DFT results

v2-sregTM predicts that the (110) facet of SnPdRhHf [F-43m] (6.9 Å thick film) has a density of states within about 0.2 eV of the Fermi energy of 0.601 states/eV per atom.

HISS predicts that a (10-10)-oriented film of Nb2YB6 (~14 Å thick ({11-20} of the parent hexagonal lattice), outermost Nb replaced by Cr) has a density of states within about 0.2 eV of the Fermi energy of 0.172 states/eV per atom, a spin polarisation of the electronic states near the Fermi level of -16.16 % and a highest spin magnetic moment among all atomic sites of 3.230 μB.